ordered Al0.25Ga0.75SnTe [Pm, #6] by r²SCAN+D3(BJ) -> formation energy from the elements -0.2 eV per atom
YPt5As [P4/mmm, #123], neutral vacant platinum site (10-fold site), 28 atoms per supercell by DFT (r2SCAN) -> DOS near EF (about ±0.4 eV) 0.281 states/eV per atom
HfTi3VN5 [Cm, #8], neutral hydrogen in an interstitial position, 30 atoms per supercell by DFT-PBEsol -> DOS near EF (about ±0.4 eV) 0.405 states/eV per atom
Cs2MgPbAsP [Pmm2] by r²SCAN-L -> DOS near EF (about ±0.4 eV) 0.210 states/eV per atom
BiSb2Te4 [R-3m, #166], neutral vacant tellurium site (6-fold site), 28 atoms per supercell by HSE06+D3(BJ) -> DOS near EF (about ±0.4 eV) 0.112 states/eV per atom
MgCuP (110) surface [F-43m, #216], 10.2 Å thin film by r²SCAN+D4 (remark: doubtful: it includes the strain energy of another functional's geometry) -> specific surface energy 1.0 J/m2
In3GaAl2Sb6 [Pmm2, #25], substitutional phosphorus on the antimony site (site 3 of 4), sublattice concentration 1/24 by hybrid DFT (HSE06) -> substitution energy -0.2 eV
Pd4P [I41/a], (001) surface, 5.6 Å film by DFT-PBEsol -> specific surface energy 1.8 J/m2
Mg3Ir2RhIn3 [P-62m, #189], neutral indium-on-iridium antisite defect, 27 atoms per supercell, pure elements as reference by DFT-PBEsol (remark: doubtful) -> defect formation enthalpy ΔHf 0.5 eV
LiLuNiGe (110) surface [F-43m, #216], 4.3 Å thin film by DFT-PBEsol -> workfunction 3.3 eV
Zr2TiGeO8 (100) surface [Imm2, #44], 9.9 Å thin film by hybrid DFT (HSE06) -> computed bandgap energy 3.2 eV
copper indium telluride [I-42d, #122], substitutional cadmium on the copper site, sublattice concentration 1/8 by hybrid DFT (HSE06) -> substitution energy 0.7 eV